Simulation summary

* HfPdAgZn in F-43m, #216: HSE06 elastic constant C44 43.55 GPa, Hill-averaged Poisson ratio 0.411
* CaFeCoP2 in I-4m2: MACE-MPA-0 (machine-learned potential) elastic constant C44 62.74 GPa, Hill-averaged Poisson ratio 0.079, longitudinal wave speed c_L in a polycrystal 4.884 km s⁻¹, aggregate shear-wave velocity V_S 3.302 km s⁻¹, Debye characteristic temperature from elastic data 443.2 K
* TiIrRuAl6 in P4mm, #99: PET-OMat-S (machine-learned potential) elastic constant C44 55.96 GPa, Hill-averaged Poisson ratio 0.302, longitudinal wave speed c_L in a polycrystal 5.697 km s⁻¹, aggregate shear-wave velocity V_S 3.033 km s⁻¹, Debye characteristic temperature from elastic data 384.8 K
* ordered HgS0.4Se0.6 in R3m, #160: Stillinger-Weber (force field) elastic constant C44 18.67 GPa, Hill-averaged Poisson ratio 0.340, longitudinal wave speed c_L in a polycrystal 3.257 km s⁻¹, aggregate shear-wave velocity V_S 1.604 km s⁻¹, Debye characteristic temperature from elastic data 179.0 K
* Ti6PtAl2 in P-62m: PET-OMAD-S (machine-learned potential) elastic constant C44 66.73 GPa, Hill-averaged Poisson ratio 0.281, longitudinal wave speed c_L in a polycrystal 5.649 km s⁻¹, aggregate shear-wave velocity V_S 3.119 km s⁻¹, Debye characteristic temperature from elastic data 407.0 K
* NaRhSSe in R3m, #160: PET-OMAD-S (machine-learned potential) elastic constant C44 16.25 GPa, Hill-averaged Poisson ratio 0.245, longitudinal wave speed c_L in a polycrystal 4.062 km s⁻¹, aggregate shear-wave velocity V_S 2.360 km s⁻¹, Debye characteristic temperature from elastic data 293.1 K
* Co4AsP3SeS3 in R3: PBE0-1/3 elastic constant C44 147.3 GPa, maximum zone-centre vibrational frequency of the computational cell 501.7 cm-1, alloy formation enthalpy from the R3 parent compounds Co4P4SeS3 and Co4As4SeS3 16.53 meV per atom, Hill-averaged Poisson ratio 0.147, longitudinal wave speed c_L in a polycrystal 7.480 km s⁻¹, aggregate shear-wave velocity V_S 4.812 km s⁻¹
* SrLaZn2Si2 in P-3m1, #164: MACE-MPA-0 (machine-learned potential) elastic constant C44 34.93 GPa, Hill-averaged Poisson ratio 0.210, longitudinal wave speed c_L in a polycrystal 4.743 km s⁻¹, aggregate shear-wave velocity V_S 2.873 km s⁻¹, Debye characteristic temperature from elastic data 330.8 K
* K2LiP in R3m: PET-MAD-S 1.6 (machine-learned potential) (remark: doubtful: it relaxed to a cell whose proportions differ from the given one's by over 8%) elastic constant C44 9.87 GPa, Hill-averaged Poisson ratio 0.182, longitudinal wave speed c_L in a polycrystal 3.920 km s⁻¹, aggregate shear-wave velocity V_S 2.445 km s⁻¹, Debye characteristic temperature from elastic data 262.1 K
* HfOsCoGa in F-43m, #216: PBEsol elastic constant C44 105.0 GPa, Hill-averaged Poisson ratio 0.311, longitudinal wave speed c_L in a polycrystal 4.912 km s⁻¹, aggregate shear-wave velocity V_S 2.571 km s⁻¹, Debye characteristic temperature from elastic data 352.7 K
* Zr2NiZn in P4/mmm, #123: SevenNet-0 (machine-learned potential) elastic constant C44 33.18 GPa, Hill-averaged Poisson ratio 0.432, longitudinal wave speed c_L in a polycrystal 4.624 km s⁻¹, aggregate shear-wave velocity V_S 1.601 km s⁻¹, Debye characteristic temperature from elastic data 208.8 K
* Cd6S5Se in P-3m1, #164: MACE-MPA-0 (machine-learned potential) elastic constant C44 30.66 GPa, Hill-averaged Poisson ratio 0.311, longitudinal wave speed c_L in a polycrystal 4.264 km s⁻¹, aggregate shear-wave velocity V_S 2.234 km s⁻¹, Debye characteristic temperature from elastic data 268.3 K